DFT results

ScVAu4 [P4/mmm, #123] / v2-sregTM / density of states within about 0.4 eV of the Fermi level 0.507 states/eV per atom / spin polarisation near the Fermi level 35.19 % / largest spin moment on one atom 1.775 μB
CaAl2O4 (monocalcium aluminate) [P2_1/m, #11], scandium dopant on a calcium site, 1/4 substitution / DD-r2SCANH / calculated widest gap near the Fermi level 5.032 eV / calculated gap between filled and empty levels 3.428 eV / net spin moment of the cell 1 μB / largest spin moment on one atom 0.784 μB
GeO2 [Pnma], (100) surface, 9.7 Å film / PBEsol+D3 (remark: doubtful: it includes the strain energy of another functional's geometry) / surface energy 1.27 J/m²
HfTaN [P4/nmm, #129], (100) face, 4.9 Å thick film / DFT-PBEsol / work function 3.40 eV
NbMo4 [Fmmm, #69], (010) face, 6.7 Å thick film / N12 / work function 4.38 eV
Mo3VS6Se2 [P-6m2, #187], chlorine dopant on a sulfur site (site 2 of 3), 1/18 substitution / rVV10 / lattice constant a 3.253 Å / lattice constant c 25.02 Å / mean distance from the doped site to its 3 nearest neighbours 2.560 Å / change in volume per atom 0.057 %
rhombohedral beta-CuCNS, gallium dopant on a carbon site, 1/8 substitution / DFT-PBEsol (remark: doubtful: the moment doesn't fit the electron count, so bands are partly filled on this k-mesh) / net spin moment of the cell 0.671 μB / largest spin moment on one atom 0.120 μB
K2TiFeO6 [P4mm, #99] / DFT-PBEsol / density of states within about 0.4 eV of the Fermi level 0.291 states/eV per atom / spin polarisation near the Fermi level 19.43 % / largest spin moment on one atom 1.910 μB
Ba3Au4 [R-3], neutral Au vacancy (site 3 of 3), 28-atom cell / DFT-HSE06 / density of states within about 0.4 eV of the Fermi level 0.508 states/eV per atom
Ca2NiAgC [P4/mmm, #123] / PET-OMat-S (machine-learned potential) / bulk modulus 67 GPa
LaPd4Ge2 [P4_2/mnm, #136], (001) face, 7.9 Å thick film / WC (remark: doubtful: it includes the strain energy of another functional's geometry) / surface energy 1.62 J/m²
CaZn2Sn2 [I4/mmm, #139], (100) face, 4.5 Å thick film / PET-OMAD-S (machine-learned potential) / surface energy 0.56 J/m²
BaAg2Al2 [P4/nmm, #129], (100) face, 9.2 Å thick film / DFT-r2SCAN / work function 3.32 eV
LaGa3Al4O12 [Cm, #8] / WC (remark: doubtful: it includes the strain energy of another functional's geometry) / formation energy -2.66 eV per atom
IrCo3Ni [R3m, #160] / DFT (LDA) (remark: doubtful: it includes the strain energy of another functional's geometry) / formation energy 0.11 eV per atom
Zr4Nb2C3N3 [C2/m, #12], neutral carbon-on-nitrogen antisite (site 1 of 2), 36-atom cell, μ_i = μ_i(pure element) / MACE-MPA-0 (machine-learned potential) / formation energy 1.53 eV
Ti4C2SnPb [P2/m, #10] / DFT-HSE06 / bulk modulus 137 GPa
NiCu2Si [I-4m2, #119], (100) face, 5.4 Å thick film / DFT-HSE06 (remark: doubtful: it includes the strain energy of another functional's geometry) / surface energy 1.62 J/m²
Mo4InGeC2 [P-6m2, #187], (11-20) face, 7.8 Å thick film / HISS / density of states within about 0.2 eV of the Fermi level 0.387 states/eV per atom
BaNiZnGe2 [F222] / DFT-HSE06 / density of states within about 0.4 eV of the Fermi level 0.392 states/eV per atom
Y2MnCuC [P4/mmm, #123], neutral copper-on-manganese antisite, 30-atom cell, μ_i = μ_i(pure element) / DFT-r2SCAN (remark: not the ground state) / formation energy 0.24 eV
MnPtS2O8 [C2/m, #12] / LDA+U (remark: doubtful: a missing or small moment may come from starting with too little spin, or none) / magnetic moment 0.42 μB per atom
ordered Ta0.125Nb0.875 [I4/mmm, #139], (100) face, 4.6 Å thick film / DFT-r2SCAN / work function 4.47 eV
KLiS [P6_3/mmc, #194], (11-20) face, 4.2 Å thick film / DFT-HSE06 / surface energy 0.41 J/m²
CoNi7 [P-6m2, #187], iron dopant on a nickel site (site 1 of 3), 1/21 substitution / DFT-HSE06 (remark: doubtful: it includes the strain energy of another functional's geometry) / substitution energy -2.08 eV
La2Rh3ZnSi4 [P-4m2, #115], neutral silicon monovacancy (site 2 of 3), 40-atom cell, μ_i = μ_i(pure element) / DFT-r2SCAN / formation energy 1.96 eV
ZrTa2C3 [I4/mmm], (001) surface, 6.8 Å film / r2SCAN+rVV10 (remark: doubtful) / density of states within about 0.2 eV of the Fermi level 0.238 states/eV per atom
ZrTiPd2Cu2Al2 [P-4m2, #115], tungsten dopant on a titanium site, 1/4 substitution / HISS / density of states within about 0.4 eV of the Fermi level 0.215 states/eV per atom
Ni6Zn2Ge [P-62m, #189] / PET-OMat-S (machine-learned potential) / shear modulus (Hill average) 57.82 GPa / Young's modulus (Hill average) 155.4 GPa / elastic constant C11 262.5 GPa / elastic constant C12 146.0 GPa / elastic constant C13 110.7 GPa / elastic constant C33 238.2 GPa
BaIn6AlGa [P4mm, #99] / MACE-MPA-0 (machine-learned potential) (remark: doubtful: it relaxed to a cell whose proportions differ from the given one's by over 8%) / volume 27.3 Å³ per atom
W2NiCuAl4 [Pmmm] / r2SCAN-L / density of states within about 0.4 eV of the Fermi level 0.459 states/eV per atom
WCo5 [P-62m, #189], (10-10) face, 11.3 Å thick film / DFT-PBEsol / mean distance to the nearest neighbour 2.424 Å / distance between the film's outermost nuclei 9.991 Å / shortest distance between two atoms 2.371 Å